Calculated properties

Q: What does r2SCAN+rVV10 give for C4H6FN3Zn (#122)?
A: The average Bader charge of Zn is 1.37 e, the average Bader charge of C is 0.53 e, the average Bader charge of N is -1.01 e, the average Bader charge of H is 0.05 e and the average Bader charge of F is -0.79 e.

Task: estimate the r2SCAN result for MnRhAs6 (#12).
Answer: average Bader charge of Mn 0.80 e, average Bader charge of Rh -0.12 e and average Bader charge of As -0.11 e

Task: estimate the r2SCAN result for TiRh4Zn2Si (#123).
Answer: average Bader charge of Ti 1.54 e, average Bader charge of Rh -0.77 e, average Bader charge of Zn 0.41 e and average Bader charge of Si 0.72 e

Task: estimate the r2SCAN+U result for α-MnB2O4.
Answer: average Bader charge of Mn 1.58 e, average Bader charge of B 2.44 e and average Bader charge of O -1.61 e

Task: estimate the r2SCAN result for Ca2Rh4InSb3 (#115).
Answer: average Bader charge of Ca 1.45 e, average Bader charge of Rh -0.84 e, average Bader charge of In 0.44 e and average Bader charge of Sb 0.01 e

Task: estimate the r2SCAN+rVV10 result for MnZr4Te8 (#12).
Answer: average Bader charge of Mn 0.90 e, average Bader charge of Zr 1.69 e and average Bader charge of Te -0.96 e

Task: estimate the r2SCAN result for Y4PdAu3 (Pmm2).
Answer: average Bader charge of Y 1.72 e, average Bader charge of Pd -1.63 e and average Bader charge of Au -1.75 e

Task: estimate the r2SCAN result for Th3Ni2B2C3 (#139).
Answer: average Bader charge of Th 2.04 e, average Bader charge of Ni -0.20 e, average Bader charge of B 0.38 e and average Bader charge of C -2.16 e